Computed values

Within RPA@r2SCAN, CsClF2 [R-3m] is found to have a ΔEf of -1.74 eV per atom. Within SevenNet-0 (machine-learned potential), YSbSe [I4/mmm] is found to have a ΔEf of -1.31 eV per atom. Fe3Ge [Pm-3n] was studied in GGA-PBEsol, where its ΔEf equals -0.12 eV per atom. Within MS1, Sn3S [R-3c] is found to have a ΔEf of 0.06 eV per atom. Within HSE, Ag2AlSn [P4/mmm] (remark: doubtful: it includes the strain energy of another functional's geometry) is found to have a ΔEf of 0.08 eV per atom. LiGaSe2 [P-4m2] was studied in GGA-PBEsol, where its ΔEf equals -0.86 eV per atom. Within SOGGA11, PbCrF6 [R-3m] (remark: doubtful: it relaxed to a cell whose proportions differ from the given one's by over 8%) is found to have a ΔEf of -2.31 eV per atom. TaRhFe [P63/mmc] was studied in MS-PBEl, where its ΔEf equals -0.25 eV per atom.